DFT results

With r²SCAN+rVV10, we obtain for BaSrNI (space group P2/m) a theoretical Kane energy at the minimum direct band gap of 0.05 eV.
With r²SCAN+rVV10, we obtain for RbTlP2Se6 (space group Imm2) a magnetization M of 0.00 μB/atom.
With r2SCAN meta-GGA, we obtain for ThCu2Si2 (space group I4/mmm) a density of 8.35 g cm⁻³, an energy above the convex hull of competing phases of -77 meV atom⁻¹, a cohesive energy of the solid of 5.21 eV per atom and a DOS at E_F of 0.27 per eV per atom.
With rev-vdW-DF2, we obtain for AcSbTe (space group Cmce) a volume of 33.7 Å³/atom.